Calculated properties

Compound	Symmetry	Case	Functional	Remark	Result
Rb4AgFeF8	C2/m, No. 12	-	SevenNet-l3i5 (machine-learned potential)	not the ground state; without LO-TO splitting	highest optical phonon frequency at Γ 485 1/cm
Ru2Ir	Immm, No. 71	-	DFT-PBE	-	DOS within ~0.2 eV of EF 1.006 states/eV per atom; mean carrier speed at the Fermi energy 5.633 10⁵ m/s; direction-averaged ωp 9.146 eV; directionally averaged resistivity–mean free path product 4.266 10⁻¹⁶ Ω m²
Sc4Al3N7	C2/m, No. 12	-	DFT-r2SCAN	-	formation energy -1.78 eV per atom
B20 ruthenium monosilicide	-	uniaxial [111] strain of +3%	DFT-PBE	-	E(ε) − E(0) 11.73 meV/atom; uniaxial stress (tension positive) 9.330 GPa
ZnTa2O6	P42/mnm	-	DFT-PBE	-	formation energy -2.54 eV per atom
HfNb2CN2	P3m1, No. 156	+1% (11-20) biaxial strain	PET-OMat-S (machine-learned potential)	-	volume per atom 11.6 Å³/atom
GaN	P63/mmc	-	r²SCAN+D3(BJ)	doubtful: it includes the strain energy of another functional's geometry	ΔE relative to the WZ phase 540.7 meV/atom
GeSi3O8	C2/m	+1.5% biaxial strain in the (100) plane	rigid-ion Morse (force field)	-	E(ε) − E(0) 7.018 meV/atom; direction-averaged in-plane stress σip (positive for tension) 8.556 GPa
ordered Sb2Se2.5S0.5	-	isolated sheet	PBE0@PBE	-	electron affinity 4.20 eV
In2B3N5	Fmm2, No. 42	-	rev-vdW-DF2	-	electron band mass 0.56 m0
In2SeS	P-6m2	+2% biaxial strain in the (0001) plane, other dimensions held	vdW-DF-C09	-	E(ε) − E(0) 6.235 meV/atom; direction-averaged in-plane stress σip (positive for tension) 1.741 GPa
Cu3Au-type MnNi3	-	-	DFT-PBEsol	without LO-TO splitting	highest optical phonon frequency at Γ 300 1/cm
CoNiC2	P4/mmm, No. 123	-	MACE-MPA-0 (machine-learned potential)	-	min. optical phonon freq. at Γ (imag. as negative) -248.6 1/cm
LaGaAs2	P3m1, No. 156	at 4 GPa	DFT-PBE	-	length of lattice vector a 4.203 Å; c 7.573 Å; density 5.137 g/cm3; average nearest-neighbor distance ⟨dNN⟩ 2.562 Å; ⟨d⟩ from the La site to its 4 NNs 2.848 Å
ordered In0.25Ga0.75Se	P3m1, No. 156	-1% (0001) biaxial strain	PBE+D3(BJ)	-	lattice strain Δd/d0 of the (0001) planes 0.643 %
Sn6O	P-31m, No. 162	at 2 GPa	DFT-PBE	-	DOS within ~0.2 eV of EF 0.542 states/eV per atom